First-principles data

PET-OMat-S (machine-learned potential) run on Ni12LiAl3 (space group P4/mmm) finished: elastic modulus C44 = 119.7 GPa, Poisson's ratio (Voigt–Reuss–Hill average) = 0.309, longitudinal wave speed cL in a polycrystal = 6.050 km/s, speed of sound (shear waves, polycrystal) = 3.178 km/s, elastic-constant Debye temperature TD = 474.1 K
PBEsol run on KAlRu₂O₆ (space group #44), -1% equibiaxial strain in (001) finished: strain-induced change in total energy = 2.059 meV atom⁻¹, mean biaxial stress (tension positive) = -2.886 GPa
PET-OMat-S (machine-learned potential) run on Sr₂TiNbO₆ (space group #123), -1% equibiaxial strain in (001) finished: strain-induced change in total energy = 2.970 meV atom⁻¹, mean biaxial stress (tension positive) = -3.753 GPa
PBE+D3(BJ) run on titanium disulfide (space group #164), uniaxial strain ε = -1.2% along [11̄00] (remark: without LO-TO splitting) finished: ω_max(Γ) = 385 cm⁻¹
revPBE run on GaInSb₂ (space group #156) finished: lowest zone-center optical phonon frequency (negative if imaginary) = 35.17 cm⁻¹
MACE-MPA-0 (machine-learned potential) run on SrAu₂O₄ (space group #88) finished: formation enthalpy = -1.2 eV/atom
r²SCAN run on Pb₄Zr₂Sb₂O₁₃ (space group #44), uniaxial strain ε = -2.4% along [100] finished: cell length a = 7.363 angstrom, b-axis length = 7.611 angstrom, lattice parameter c = 10.80 angstrom, crystallographic density Dx = 8.025 g/cm^3, average nearest-neighbor distance = 2.076 angstrom, shortest O–X distance (X in the first shell) = 1.971 angstrom
PBEsol+D3(BJ) run on CsN2 (space group I4/mmm) finished: formation enthalpy = -0.3 eV/atom
MACE-MPA-0 (machine-learned potential) run on Zn₂SSe (space group #8), -0.5% equibiaxial strain in (100) finished: volume = 22 Å3/atom
PBEsol run on YSc₂Al₂N₅ (space group #160) finished: volume = 11 Å3/atom
PBEsol run on Pb₃ZnS₄ (space group #166), at 1 gigapascals finished: volume change = -1.487 %
PBEsol run on gamma-triphosphorus pentanitride, at 6 gigapascals finished: total (electronic + ionic) dielectric constant = 11; vs experiment: P3N5 (amorphous): static permittivity = 4.4 (film, 298 K, plasma-deposited, independent of frequency)
r²SCAN run on YScTa2O8 (space group P2) finished: computed direct band gap = 4.717 eV
PBEsol run on TaNb₃Mo₂ (space group #164) finished: density of states within about 0.2 eV of the Fermi energy = 0.849 states/eV per atom
PBE run on europium telluride (space group #225), +2% uniaxial deformation along [111], cell otherwise fixed finished: average vF = 1.606 10⁵ m/s, maximum site-projected spin moment = 6.802 μ_B; vs experiment: unstrained EuTe (NaCl type, Fm-3m): ordered moment = 6.94 μB (for Eu, extrapolated to 0 K)
PBE run on WO3 (space group P-421m), +2% biaxial strain in the (001) plane, other dimensions held finished: average nearest-neighbor distance = 1.812 angstrom, shortest W–X distance (X in the first shell) = 1.805 angstrom, longest W–neighbour distance in the first coordination sphere = 2.140 angstrom